Computed values

1. 4H-carborundum, substitutional F on the C site, 4H phase, F displaced from the C h site on relaxation, +1 charge state, 1×10²⁰ defects per cm³, without scattering by free carriers, isotropic average: PBEsol (partly with r2SCAN force constants) + T-matrix and Boltzmann transport (remark: the same calculation in r2SCAN missed its lab check on dopants that give free carriers; the defect's scattering is probably a little low; from a small supercell, whose images affect the defect strongly; rough, as an atom is too loosely held to be harmonic) lattice thermal conductivity at 300 K (with only the defect's force-constant change) 140 W/(m K)